Computed values

- α-cristobalite SiO2(101) with 4.9 single silanols per nm², band of the rock of CH3 bonded to N (the 2nd highest in wavenumber of 3 such; 3 modes per cell) at the reacting site after the step Ge-O-H* + Hf(NMe2)4 → Ge-O-Hf(NMe2)3* + HNMe2 (earlier: GeCl4 binds at O-H and loses Cl as HCl, then H2O replaces the grafted group's Cl with OH, releasing HCl (three times)), 1.6 nm² cell: rev-vdW-DF2 (remark: such values missed their lab check in r2SCAN+rVV10; the product may have lower forms) harmonic wavenumber (intensity-weighted mean) 1117 cm-1